DFT results

- MoP [P6̄m2, no. 187], Ni impurity, chemical-potential range limited by precipitation of the pure elements or by vacancies forming spontaneously, without other compounds as competing phases: PBEsol on r2SCAN geometries (remark: not checked against measurements) equilibrium activation energy of diffusion as an interstitial, from its most stable site (Mo-rich) 2.99 eV, equilibrium activation energy of diffusion as an interstitial, from its most stable site (P-rich) 4.03 eV
- V2N [P-31m], dissolved In, rich limits set by the pure elements or spontaneous vacancies, ignoring other compounds: PBEsol on r2SCAN geometries (remark: not checked against measurements) equilibrium activation energy of diffusion as an interstitial, from its most stable site (V-rich) 5.48 eV, equilibrium activation energy of diffusion as an interstitial, from its most stable site (N-rich) 7.16 eV
- Ta2N [P-31m], dissolved Mg, rich limits set by the pure elements or spontaneous vacancies, ignoring other compounds: RPBE on r2SCAN geometries (remark: not checked against measurements) equilibrium activation energy of diffusion as an interstitial, from its most stable site (Ta-rich) 8.04 eV, equilibrium activation energy of diffusion as an interstitial, from its most stable site (N-rich) 9.22 eV
- Mo2C [Pbcn], dissolved Zn, rich limits set by the pure elements or spontaneous vacancies, ignoring other compounds: optB86b-vdW on r2SCAN geometries (remark: not checked against measurements) equilibrium activation energy of diffusion as an interstitial, from its most stable site (Mo-rich) 4.06 eV, equilibrium activation energy of diffusion as an interstitial, from its most stable site (C-rich) 4.34 eV
- ZrC [Fm3̄m, no. 225], Ir impurity, chemical-potential range limited by precipitation of the pure elements or by vacancies forming spontaneously, without other compounds as competing phases: RPBE on r2SCAN geometries (remark: not checked against measurements) equilibrium activation energy of diffusion as an interstitial, from its most stable site (Zr-rich) 4.93 eV, equilibrium activation energy of diffusion as an interstitial, from its most stable site (C-rich) 5.81 eV
- TaN [P6̄2m, no. 189], Cd impurity, chemical-potential range limited by precipitation of the pure elements or by vacancies forming spontaneously, without other compounds as competing phases: RPBE on r2SCAN geometries (remark: not checked against measurements; may not be converged with the cell's size; this route is in doubt) equilibrium activation energy of diffusion as an interstitial, from its most stable site (Ta-rich) 9.58 eV, equilibrium activation energy of diffusion as an interstitial, from its most stable site (N-rich) 11.54 eV
- NbN [P6̄m2, no. 187], Ge impurity, chemical-potential range limited by precipitation of the pure elements or by vacancies forming spontaneously, without other compounds as competing phases: RPBE on r2SCAN geometries (remark: not checked against measurements) equilibrium activation energy of diffusion as an interstitial, from its most stable site (Nb-rich) 7.70 eV, equilibrium activation energy of diffusion as an interstitial, from its most stable site (N-rich) 9.15 eV
- Ta₄N₅ [I4/m, no. 87], Os impurity, chemical-potential range limited by precipitation of the pure elements or by vacancies forming spontaneously, without other compounds as competing phases: optB86b-vdW on r2SCAN geometries (remark: not checked against measurements) equilibrium activation energy of diffusion as an interstitial, from its most stable site (Ta-rich) 5.70 eV, equilibrium activation energy of diffusion as an interstitial, from its most stable site (N-rich) 6.54 eV
- W₂C [P3̄1m, no. 162], Mn impurity, chemical-potential range limited by precipitation of the pure elements or by vacancies forming spontaneously, without other compounds as competing phases: DFT (r2SCAN) (remark: not checked against measurements; this route is in doubt) equilibrium activation energy of diffusion as an interstitial, from its most stable site (W-rich) 5.24 eV, equilibrium activation energy of diffusion as an interstitial, from its most stable site (C-rich) 5.28 eV
- WN [Pm3̄m, no. 221], Zr impurity, chemical-potential range limited by precipitation of the pure elements or by vacancies forming spontaneously, without other compounds as competing phases: PBEsol on r2SCAN geometries (remark: not checked against measurements; this route is in doubt) equilibrium activation energy of diffusion as an interstitial, from its most stable site (W-rich) 6.56 eV, equilibrium activation energy of diffusion as an interstitial, from its most stable site (N-rich) 6.75 eV